Calculated properties

Calculations on a Cu atom occupying an Y lattice site (Cu_Y) in cubic Y2O3 (Y site, CN = 6 (O), d_avg = 2.28 Å, M = 2 μB (q = 0), 1 μB (q = -1), metastable at q = -1) with DD-r2SCAN (remark: the host also self-traps holes; such values missed their lab check) yield a PL FWHM (0 K, hole capture, initial charge -1) of 0.48 eV.
With HSE06, we obtain for interstitial Ta (Ta_i) in GaN (total magnetization (μB): 0 for q = +3, 1 for q = +2) (remark: the same atoms are lower as another defect; such values missed their lab check) a PL FWHM (0 K, hole capture, initial charge +2) of 0.32 eV.